When Na5GaGe2 (P21/m, No. 11) is calculated with WC, the D(E) averaged from about 0.4 eV below to about 0.4 eV above EF is 0.171 states/eV per atom.
When an arsenic substitutional on molybdenum in MoP2 (Cmc21, No. 36) (12.5% As doping) is calculated with HSE06, the D(E) averaged from about 0.4 eV below to about 0.4 eV above EF is 0.124 states/eV per atom.
When the (001) surface of Rb2VSe5 (C2, No. 5) (9.8 Å slab) is calculated with r²SCAN (remark: not the ground state), the net magnetization is 0.00 μ_B/atom.
When Sc3Si (Pnma, No. 62) is calculated with LDA (VWN), the D(E) averaged from about 0.4 eV below to about 0.4 eV above EF is 1.339 states/eV per atom.
We ran PBEsol on Pd2Te3 (R-3c, No. 167) and found that its calculated VBM–CBM gap is 0.00 eV.
When Mg2SnGe2O8 (C2/m, No. 12) is calculated with PBEsol (remark: doubtful: the cell and its end members may not have kept one structure), the excess enthalpy over a mechanical mixture of C2/m Mg2Ge3O8 and C2/m Mg2Sn3O8 is 18.95 meV per atom.
We ran r²SCAN+SOC on the (101) surface of RhPdBi4 (P4/mmm) (3.9 Å film) (remark: doubtful: the k-mesh, or the interpolation on it, may be too coarse) and found that its D(E) averaged from about 0.2 eV below to about 0.2 eV above EF is 0.446 states/eV per atom.
We ran PBEsol on the (101) surface of MnAl (P4/mmm, No. 123) (12.8 Å slab) and found that its work function Φ is 4.69 eV.
Experimentally, undoped Cu2ZnSiSe4 (wurtz-stannite, Pmn21) has a band gap of 2.2 eV (300 K, indirect). We ran HLE16 on an antimony substitutional on silicon in Cu2ZnSiSe4 (Pmn21, No. 31) (site fraction 1/4) and found that its calculated widest band gap in the vicinity of the Fermi level is 1.061 eV and its calculated highest occupied to lowest unoccupied eigenvalue gap is 0.235 eV.
When the (11-20) surface of Zr4C2SbS (P-6m2, No. 187) (8.5 Å slab) is calculated with HSE06 (remark: doubtful: it includes the strain energy of another functional's geometry), the specific surface energy is 2.04 J/m2.
When the (100) surface of TaMo3 (C2/m, No. 12) (7.9 Å slab) is calculated with r²SCAN, the specific surface energy is 3.57 J/m2.
We ran mBEEF on neutral interstitial nitrogen in TaNb8 (I4/mmm, No. 139) (27 atoms/cell) (remark: doubtful) and found that its D(E) averaged from about 0.4 eV below to about 0.4 eV above EF is 1.161 states/eV per atom.